optB88-vdW//rev-vdW-DF2 run on *RuO₄ → *RuO₃ + *O on Ru(0001) predosed with hydrogen to 11.8 atoms nm⁻², 1.02 nm² cell (remark: the same calculation in rev-vdW-DF2 missed its lab check on clean surfaces' barriers; it may split as it lands) finished: activation barrier from the adsorbed reactant = 0.28 eV
ωB97M-V//ωB97X-D3(BJ) run on gas-phase dissociation SiH3(CH2tBu) → SiH3 + CH2tBu (remark: not checked against measurements) finished: bond dissociation energy at 0 K = 3.68 eV
rev-vdW-DF2//r²SCAN+rVV10 run on clean (010)-oriented β-Ga₂O₃ slab, reaction GaCl3* + CO(g) → GaCl3(CO)* at a top Ga atom (originally bonded to 3 O), 1.37 nm² cell (remark: not checked against measurements; a state may be metastable; the surface is metastable, as it has a lower form) finished: reaction energy of the ligand's uptake = 0.68 eV
LAK on r²SCAN geometries run on low-density non-crystalline InGaZnO₄ (mass density 4.75 g/cm³), O atom (bonded to 1 In, 1 Ga and 1 Zn; 2.71 Å from the defect) at interstitial H (charge -1; as H on metal; nearest metals Ga at 1.6 Å, Ga at 2.0 Å, Ga at 2.8 Å, Zn at 3.3 Å and In at 3.4 Å) (remark: such values missed their lab check; a learned potential made the glass; usually not the lowest form at this charge) finished: quadrupole coupling C_Q of ¹⁷O = 5.77 MHz
RPBE run on Cu substituting for Ru at the metastable form of the coincidence interface of RuAl(110) with O-terminated α-quartz SiO2(0001), one solute atom per 1.26 nm², matched at 10:6 surface cells, rotated by 0°, SiO2 strained by 1.1% and -1% (remark: not checked against measurements; an idealized interface, with no sites tried inside the SiO2; the partner has distorted; the clean interface may be only metastable; the host has moments that may be an artifact; the interface was relaxed in a higher electronic state; the solute relaxes over 1 Å off that site) finished: segregation energy from a substitutional site in bulk RuAl (negative if bound) (most stable site) = -1.28 eV
rev-vdW-DF2 run on Ge_W in W(110) (site depth 4.4 Å) finished: height of Ge above the clean surface's top atoms = -4.47 Å, displacement of Ge from the lattice site = 0.05 Å, distance from Ge to the nearest W = 2.73 Å, Bader charge of Ge = -0.32 e, largest displacement of a host atom = 0.03 Å
HSE06+rVV10 on r²SCAN+rVV10 geometries run on Ga single atom on defective free-standing 1H-WS₂ monolayer with one missing W atom (remark: the same calculation in r2SCAN+rVV10 missed its lab check) finished: binding energy (at its deepest site, against the free atom, positive if bound) = 5.81 eV, energy relative to an adatom on the pristine sheet (at its deepest site) = -4.80 eV
r²SCAN run on 4H-SiC (P6₃mc, hexagonal), diffusion of interstitial Mo, path: the lowest for long-range travel within one plane, charge +1 (remark: a rival form or path lies close; not checked against measurements) finished: migration volume (positive if pressure raises the barrier) = 4.7 Å³